Computed values

## trigonal Pb2Zr9N8 [P-3m1]
r²SCAN results
formation enthalpy: -1.64 eV atom⁻¹

## rhombohedral Ta6Au2C3 [R-3m]
r²SCAN results
formation enthalpy: -0.55 eV atom⁻¹